DFT results

* one Cu adatom on free-standing monolayer 1H-MoS2 with one Mo replaced by Nb: HSE06+rVV10 on r²SCAN+rVV10 geometries (remark: not checked against measurements) barrier to cross the sheet from its landing position 5.03 eV
* single rhodium atom on free-standing graphene with a four-atom vacancy centred on one C with its three neighbours, its 6 edge atoms each bonded to one H: RPBE on r²SCAN+rVV10 geometries (remark: not checked against measurements; leaving the opening costs more) barrier to cross the sheet from its landing position 0.41 eV
* one Pt adatom on free-standing monolayer 1H-MoS2 with a 21.8° pentagon-heptagon tilt boundary containing S-S bonds: r²SCAN+rVV10 (remark: not checked against measurements; leaving the opening costs more) barrier to cross the sheet from its landing position 1.08 eV, ΔE‡ for passage through the sheet from the most stable site 1.83 eV
* K adatom on free-standing 1H-WS2 monolayer with a WS_6 vacancy, one W removed with all six nearest S: RPBE on r²SCAN+rVV10 geometries (remark: not checked against measurements; the empty opening is metastable; leaving the opening costs more) barrier to cross the sheet from its landing position 1.53 eV
* single Ni atom on freestanding pristine monolayer SnS2 in the 1T phase: HSE06+rVV10 on r²SCAN+rVV10 geometries (remark: not checked against measurements) barrier to cross the sheet from its landing position 2.01 eV
* one Al atom on free-standing monolayer 1H-MoS2 with two neighbouring empty S columns: rev-vdW-DF2 on r²SCAN+rVV10 geometries (remark: not checked against measurements; a trap on the path costs more to leave; leaving the opening costs more) barrier to cross the sheet from its landing position 1.08 eV
* single Ca adatom on freestanding graphene with a divacancy passivated by 4 H atoms, one per edge atom: r²SCAN+rVV10 (remark: not checked against measurements) barrier to cross the sheet from its landing position 2.06 eV, ΔE‡ for passage through the sheet from the most stable site 2.22 eV
* one Ti atom on free-standing monolayer h-BN with a single B vacancy, at 6% biaxial tension: r²SCAN+rVV10 (remark: not checked against measurements) barrier to cross the sheet from its landing position 0.22 eV
* single Ta atom on freestanding monolayer 1H-MoS2 with a V_Mo defect: r²SCAN+rVV10 (remark: not checked against measurements; the atom falls into the opening, which then holds it; leaving the opening costs more) barrier to cross the sheet from its landing position 0.00 eV
* single Zn atom on freestanding monolayer 1H-WSe2 with a V_W defect: r²SCAN+rVV10 (remark: not checked against measurements; the atom falls into the opening, which then holds it; leaving the opening costs more) permeation barrier through the sheet from the upper side, relative to the adsorption site where the atom lands 0.00 eV, through-sheet diffusion barrier from below, starting at the landing site 0.00 eV
* single Ir atom on freestanding 1H-MoTe2 monolayer with one Te vacancy in the top Te layer: RPBE on r²SCAN+rVV10 geometries (remark: not checked against measurements) permeation barrier through the sheet from the upper side, relative to the adsorption site where the atom lands 2.93 eV, through-sheet diffusion barrier from below, starting at the landing site 0.10 eV
* one Mg atom on freestanding single-layer h-BN with an isolated B monovacancy: RPBE on r²SCAN+rVV10 geometries (remark: not checked against measurements; leaving the opening costs more) barrier to cross the sheet from its landing position 1.28 eV